Simulation summary

HfMoSb4 (space group Cm, no. 8), Mo_{Hf}^0 defect, 48-atom simulation cell, with respect to the elemental phases by r2SCAN+D3(BJ) → formation enthalpy 1.72 eV
Al2S2Se (space group I4_1md, no. 109) by r2SCAN meta-GGA → crystallographic density Dx 2.675 g/cm3, mean nearest-neighbour distance 2.285 Å, lattice parameter along the a axis 6.855 Å, length of lattice vector c 10.41 Å, average bond length from Al to its 4 closest atoms 2.305 Å
Mo3ReS6Te2 (space group P1), Cl substituting for S (site 6 of 6), 1 in 12 by r2SCAN+D3(BJ) → substitution energy 0.67 eV
(11-20) NaLuSe2 surface (space group R-3m, no. 166), 10.0 Å thick film by r2SCAN+SOC → valence band maximum below the vacuum level 4.91 eV